Calculated properties

Calculations on the recoil ejection of SiF from the surface of Si0.5Ge0.5(100) (2×1), H-capped on every dimer atom, with 1.6 nm⁻² of the H exchanged for F (outward normal recoil direction for the entire SiF unit, held by 1 Si-Si and 2 Si-Ge bonds to the surface, Si 1.55 Å below the uppermost atom, 1.22 nm² slab at 0 K) with r2SCAN molecular dynamics (remark: not checked against measurements; the threshold for a recoil of one of its atoms alone could be quite different) yield a recoil energy at the ejection threshold of 7.67 eV and a ratio of threshold recoil energy to frozen-atom removal energy of 1.27. Calculations on the point defect Mn_Mg in rock-salt magnesium monoxide (charge +2, spin 3/2, about Oh symmetry, nucleus: Mn with 6 O at 1.93 Å, part of the defect and with the most spin) with HSE06 (remark: transition-metal guests' couplings missed their lab check; the orbital term is left out, and may be large) yield a ⁵⁵Mn principal hyperfine coupling constant of smallest magnitude of -122 MHz, a ⁵⁵Mn A-tensor principal component (middle by magnitude) of -122 MHz, a largest-magnitude principal value of the ⁵⁵Mn hyperfine tensor of -122 MHz and a core contribution to the isotropic hyperfine coupling A_iso(⁵⁵Mn) of -258 MHz.